First-principles data

HSE06 at r2SCAN's lattice predicts that the O interstitial next to a substitutional Ge dopant in diamond cubic elemental silicon in Fd-3m, cubic (charge 0, C1 but nearly Cs symmetry, local vibrational mode: the highest of 2, an asymmetric Si-O-Si stretch) has a harmonic vibrational frequency (64-site supercell, single k-point) of 1146 cm-1.
rev-vdW-DF2 predicts that the band of the Si-O stretch of O bonded to Hf and Si (one mode per cell) at the reacting site before the step O-H* + O-Hf(NEtMe)3* → (O)2Hf(NEtMe)2* + HNEtMe (earlier: Hf(NEtMe)4 binds at O-H and loses NEtMe as HNEtMe) on amorphous SiO2 with a surface OH density of 4.1 nm⁻² (cell area 1.5 nm²) (remark: such values missed their lab check in r2SCAN+rVV10; one small patch, and a learned potential made the glass) has a harmonic frequency ω of 949 cm-1.